Calculated properties

| Compound | System | Method | Remark | Result |
|---|---|---|---|---|
| bare anatase TiO2(101) | surface Ti atom (bonded to 5 O, and to Cl of the adsorbate; 0.7 Å below the adsorbate-free surface's top heavy atom) beside reacted SiH2Cl2 (split into ClH2Si (on O and Ti) and Cl (on Ti)), coverage 0.86 per nm² | r²SCAN on r²SCAN+rVV10 geometries | other products may be lower | net Bader charge of the titanium atom in the ground state 2.29 e |
| bare (100) face of TiN | surface Ti atom (bonded to 5 N, and to I of the adsorbate; level with the adsorbate-free surface's top heavy atom; one of 4 alike) beside intact adsorbed SiI4, θ = 0.86 nm⁻² | r²SCAN on r²SCAN+rVV10 geometries | partly dissociated, with a bond stretched by over 18%; at best metastable, as a reacted form is lower | net Bader charge of the titanium atom in the ground state 1.87 e; q_Bader(Ti) with the core hole (hole charge included) 1.48 e |